Calculated properties

[AM05] C1 N1 Nb1 V1 in R3m, #160: mean density of states in a window of roughly ±0.4 eV centred on E_F = 0.461 states/eV per atom
[DFT-PBE] Fe6ZnHgC2 in Fm-3m: mean density of states in a window of roughly ±0.4 eV centred on E_F = 0.931 states/eV per atom, spin polarization around the Fermi energy = -44.30 %, max. atomic spin moment m_s = 1.489 Bohr magnetons
[DFT-PBEsol] C1 Ge3 in P4̄m2, #115, aluminum replacing carbon, 1 in every 8 substituted: mean density of states in a window of roughly ±0.4 eV centred on E_F = 0.130 states/eV per atom
[TPSS] Pd1 Pt1 Si1 in F4̄3m, #216, gold replacing palladium, 1 in every 8 substituted: mean density of states in a window of roughly ±0.4 eV centred on E_F = 0.418 states/eV per atom
[DFT (LDA)] WC-type niobium(III) nitride: mean density of states in a window of roughly ±0.4 eV centred on E_F = 0.137 states/eV per atom
[DFT-r2SCAN] spinel iron thiochromite, neutral interstitial sulfur, simulation box of 28 atoms: mean density of states in a window of roughly ±0.4 eV centred on E_F = 0.249 states/eV per atom, spin polarization around the Fermi energy = 95.93 %, total magnetization of the cell = 8 Bohr magnetons, max. atomic spin moment m_s = 3.261 Bohr magnetons
[DFT-PBEsol] ordered Si₀.₅Ge₀.₃₇₅Sn₀.₁₂₅ in P3m1, #156, neutral silicon-site vacancy (next to 1 Ge and 3 Si), simulation box of 32 atoms: mean density of states in a window of roughly ±0.4 eV centred on E_F = 0.192 states/eV per atom
[DFT-r2SCAN] TiSiCSn in P3m1: mean density of states in a window of roughly ±0.4 eV centred on E_F = 0.616 states/eV per atom, spin polarization around the Fermi energy = 30.95 %, max. atomic spin moment m_s = 1.220 Bohr magnetons
[DFT-PBEsol] Re1 W6 in C2/m, #12, vanadium replacing tungsten (next to 2 Re and 6 W), doped with 4.17% vanadium: mean density of states in a window of roughly ±0.4 eV centred on E_F = 0.609 states/eV per atom
[r²SCAN+rVV10] Nb1 S1 Te3 W1, 2D sheet: mean density of states in a window of roughly ±0.4 eV centred on E_F = 0.564 states/eV per atom
[DFT-PBEsol] TiNbRu2 in P4/mmm, Ag substituting for Ti, under +1% of biaxial strain in the (001) plane, 25% Ag (remark: doubtful): mean density of states in a window of roughly ±0.4 eV centred on E_F = 0.499 states/eV per atom
[rVV10] Br1 Cu1 I1 in P4̄m2, #115 (remark: doubtful): mean density of states in a window of roughly ±0.4 eV centred on E_F = 0.935 states/eV per atom
[DFT-PBEsol] Ni2 Pd1 in P3̄m1, #164, neutral antisite palladium on the nickel sublattice, simulation box of 27 atoms: mean density of states in a window of roughly ±0.4 eV centred on E_F = 1.471 states/eV per atom, spin polarization around the Fermi energy = -61.11 %, total magnetization of the cell = 14.6 Bohr magnetons, max. atomic spin moment m_s = 0.753 Bohr magnetons
[DFT-PBEsol] ordered Hf₀.₅Zr₀.₅C in P4/mmm, #123, neutral zirconium-site vacancy, simulation box of 32 atoms: mean density of states in a window of roughly ±0.4 eV centred on E_F = 0.253 states/eV per atom
[DFT-r2SCAN] LaRu2Al2B in P4/mmm: mean density of states in a window of roughly ±0.4 eV centred on E_F = 0.377 states/eV per atom
[DFT-PBEsol] As2 Mo1 P2 W1 in Cm, #8, neutral molybdenum-site vacancy, simulation box of 36 atoms: mean density of states in a window of roughly ±0.4 eV centred on E_F = 0.277 states/eV per atom
[DFT-r2SCAN] D024 HfPd₃ in P6₃/mmc, #194: mean density of states in a window of roughly ±0.4 eV centred on E_F = 0.144 states/eV per atom
[DFT (LDA)] Si2 Sn1 in Cm, #8 (remark: doubtful): mean density of states in a window of roughly ±0.4 eV centred on E_F = 0.095 states/eV per atom
[DFT-PBE] B1 zirconium(IV) carbide: mean density of states in a window of roughly ±0.4 eV centred on E_F = 0.154 states/eV per atom
[DFT-PBEsol] tetragonal BaNi₂P₄, lanthanum replacing barium, 1 in every 4 substituted: mean density of states in a window of roughly ±0.4 eV centred on E_F = 0.347 states/eV per atom
[DFT-PBE] L10 AgPd: mean density of states in a window of roughly ±0.4 eV centred on E_F = 0.569 states/eV per atom, G_H = 39.19 GPa, modulus of elasticity (Hill average) = 106.5 GPa, maximum zone-centre vibrational frequency of the computational cell = 186.0 1/cm, ΔH_mix from the Fm3̄m end members Ag and Pd = -40.44 meV atom⁻¹, ν (Hill average) = 0.359
[DFT-PBE] filled skutterudite LaFe₄Sb₁₂ (remark: doubtful): mean density of states in a window of roughly ±0.4 eV centred on E_F = 0.379 states/eV per atom, spin polarization around the Fermi energy = -50.33 %
[optB88-vdW] TaWSSe3 in P3m1, neutral Se vacancy (site 2 of 3), 24-atom cell (remark: doubtful): mean density of states in a window of roughly ±0.4 eV centred on E_F = 0.222 states/eV per atom
[DFT-PBEsol] Ba3 Ca1 O9 Ru2 in P3̄m1, #164, neutral barium-site vacancy (site 2 of 2), simulation box of 30 atoms (remark: doubtful): mean density of states in a window of roughly ±0.4 eV centred on E_F = 0.524 states/eV per atom